r²SCAN+U, with Eu²⁺ and U = 5 eV run on NaLaEuF6 in P3 finished: position of the lowest empty 4f level by r2SCAN+U = 15.6 eV, position of the highest filled 4f level by r2SCAN+U = 4.7 eV
r²SCAN run on Li2AgCuO4 in P2/c, no spin finished: density = 5.09 g/cm³, cohesive energy = 3.70 eV/atom
r²SCAN run on HgCdO2 in Cm finished: density = 9.31 g/cm³, energy above competing phases = 23 meV/atom, cohesive energy = 2.63 eV/atom
r²SCAN run on Cs2Ra2Pt3 in I213 finished: formation energy = -0.4 eV per atom
DD-r²SCANH with spin-orbit coupling run on CsLiCd3O4 in Cm finished: computed band gap = 2.4 eV
GGA-PBE run on Zr5Ga3 in P63/mcm finished: bulk modulus = 105 GPa
an optimally tuned hybrid (PBE-based) run on double perovskite Ba2InTaO6 finished: tuned share of exact exchange at short range = 23.8 %, spread of the Wannier function that it's tuned on = 1.39 Å²
HSE run on Ag2PdBr6 in P-31m finished: computed band gap = 0.6 eV
GGA-PBE run on Cs5MnS3I in P1 finished: formation energy = -1.0 eV per atom
PET-MAD, harmonic (on a structure that the potential relaxed and DFT didn't) run on KBSe3 in Cc finished: lowest optical phonon at Γ (negative if imaginary) by a learned potential = 28 cm⁻¹, highest phonon at Γ without the LO shift by a learned potential = 661 cm⁻¹, lowest phonon among the waves that double the cell (negative if imaginary) by a learned potential = 3 cm⁻¹, most imaginary phonon (negative, or 0 if there is none) by a learned potential = 0 cm⁻¹, top of the phonon spectrum by a learned potential = 661 cm⁻¹, mean phonon frequency by a learned potential = 216 cm⁻¹
G0W0@r²SCAN, before the exciton run on SrZn2N2 in P-3m1 finished: computed band gap by G0W0, before the exciton = 1.64 eV
r²SCAN+U run on U2O4Br3Cl in C2/m finished: formation energy = -2.3 eV per atom
r²SCAN run on Li4Al3H13 in P-43m finished: net magnetic moment = 0.0 μB per atom
r²SCAN run on LuMgNi4Sn2 in R-3m finished: density = 9.18 g/cm³, cohesive energy = 4.23 eV/atom, states at Fermi level = 0.51 per eV per atom
r²SCAN run on Mg2Ru5Sn3 in P4/mmm finished: volume = 16 Å³ per atom
r²SCAN+U fit to orders, Monte Carlo run on RbHgFeF6 in F-43m, transition: Néel finished: Néel temperature by the fit to orders = 20 K